Calculated properties

| compound | space group | case | functional | remark | result |
|---|---|---|---|---|---|
| UIr3B2 | P6/mmm, no. 191 | +1.5% [0001] uniaxial strain, lateral dimensions fixed | r²SCAN | - | DOS near EF (about ±0.2 eV) 0.455 states/eV per atom; electron spin polarization in an energy window around EF 48.89 %; largest on-site spin moment 2.112 Bohr magnetons; E(ε) − E(0) 3.578 meV per atom; longitudinal stress in uniaxial tension (+) or compression (−) 5.863 GPa |
| MoAg | R-3m | - | DFT-LDA | - | DOS near EF (about ±0.2 eV) 0.727 states/eV per atom; mean magnitude of the group velocity on the Fermi surface 6.042 10⁵ m/s |
| Hf2CoIn | P4/mmm, no. 123 | - | SCAN | - | DOS near EF (about ±0.2 eV) 0.602 states/eV per atom; mean magnitude of the group velocity on the Fermi surface 3.713 10⁵ m/s; electron spin polarization in an energy window around EF 14.37 %; largest on-site spin moment 1.558 Bohr magnetons |
| PdAu2In | P3m1, no. 156 | - | rSCAN | - | DOS near EF (about ±0.2 eV) 0.353 states/eV per atom; mean magnitude of the group velocity on the Fermi surface 7.816 10⁵ m/s |
| Li7Cu | Cmmm | - | MS2 | - | DOS near EF (about ±0.2 eV) 0.368 states/eV per atom |
| VCu2 | Immm, no. 71 | - | DFT-LDA | - | DOS near EF (about ±0.2 eV) 0.768 states/eV per atom; mean magnitude of the group velocity on the Fermi surface 2.560 10⁵ m/s |
| Nb3WSe6 | R3 | - | GGA-PBEsol | doubtful: it relaxed to a cell whose proportions differ from the given one's by over 8% | DOS near EF (about ±0.2 eV) 0.657 states/eV per atom |
| Ti4CuNi | P4/mmm, no. 123 | - | r²SCAN | - | DOS near EF (about ±0.2 eV) 0.630 states/eV per atom |
| Ta4Re | I4/m | - | optB86b-vdW | - | DOS near EF (about ±0.2 eV) 0.810 states/eV per atom |
| Ta3MoC4 | I4/mmm, no. 139 | - | rVV10 | - | DOS near EF (about ±0.2 eV) 0.407 states/eV per atom |
| ScPtAuCu | Pmmm | - | GGA-PBEsol | - | DOS near EF (about ±0.2 eV) 0.657 states/eV per atom; mean magnitude of the group velocity on the Fermi surface 3.777 10⁵ m/s |
| Ag3BiSe4 | I-42m, no. 121 | - | r²SCAN | - | DOS near EF (about ±0.2 eV) 0.514 states/eV per atom |
| ScAuSn | P-62m, no. 189 | - | OFR2 | - | DOS near EF (about ±0.2 eV) 0.458 states/eV per atom |
| PrAgAl3 | I4mm, no. 107 | (100) in-plane biaxial strain of -0.75% | HSE | - | DOS near EF (about ±0.2 eV) 0.224 states/eV per atom; electron spin polarization in an energy window around EF -3.29 %; largest on-site spin moment 2.032 Bohr magnetons; E(ε) − E(0) 0.034 meV per atom; half-trace of the in-plane stress tensor (compression negative) -1.109 GPa |
| Co7In | Fm-3m, no. 225 | pressure: 2.5 GPa | r²SCAN | - | DOS near EF (about ±0.2 eV) 0.793 states/eV per atom; electron spin polarization in an energy window around EF -66.94 %; largest on-site spin moment 1.949 Bohr magnetons |
| HfTe | P4/nmm, no. 129 | (001) in-plane biaxial strain of +3.6% | GW (G0W0@PBEsol) | - | DOS near EF (about ±0.2 eV) 0.610 states/eV per atom; mean magnitude of the group velocity on the Fermi surface 3.304 10⁵ m/s |
| PrRhNiGeSb | P4/nmm | - | PBEsol+SOC | - | DOS near EF (about ±0.2 eV) 2.093 states/eV per atom; largest on-site spin moment 1.863 Bohr magnetons; magnitude of the largest atomic orbital magnetic moment 1.772 Bohr magnetons |
| Hf2InN | R-3m, no. 166 | - | WC | - | DOS near EF (about ±0.2 eV) 0.370 states/eV per atom |
| Ga4NAs2Sb | R3m | - | MS-PBEl | - | DOS near EF (about ±0.2 eV) 0.090 states/eV per atom |
| AlNi7 | P2/m, no. 10 | - | r²SCAN | - | DOS near EF (about ±0.2 eV) 1.006 states/eV per atom; electron spin polarization in an energy window around EF -66.00 %; largest on-site spin moment 0.773 Bohr magnetons |
| OsReO6 | - | sheet, +0.8% biaxial strain in its plane | GGA-PBEsol | - | DOS near EF (about ±0.2 eV) 0.417 states/eV per atom; electron spin polarization in an energy window around EF 9.43 %; largest on-site spin moment 0.549 Bohr magnetons; average in-plane stress σ2D (+ tensile, − compressive) 2.769 N/m |
| La2Ru4GeSb3 | P-4m2, no. 115 | lattice fixed to that of La2Ni4GeSb3 | HSE | doubtful | DOS near EF (about ±0.2 eV) 0.470 states/eV per atom |
| A15 V3Pd | Pm-3n, no. 223 | +3.6% shear, axes [110] and [001] | optB86b-vdW | - | DOS near EF (about ±0.2 eV) 1.618 states/eV per atom |
| SrC6 | Pm-3m, no. 221 | - | r²SCAN | doubtful | DOS near EF (about ±0.2 eV) 0.440 states/eV per atom |